Computed values

* C (Fd-3m), Mg on C's site, neutral, 2 unpaired electrons: r²SCAN (remark: rough, as its spin state depends on the k-points; rough, as a distortion around the defect is nearly unstable; sensitive to a small gap between the defect's levels) Mg–C stretching force constant for the nearest C atom 25.7 eV/Å², k_stretch(Mg–C) for the 2nd–4th closest C atoms to Mg 16.4 eV/Å²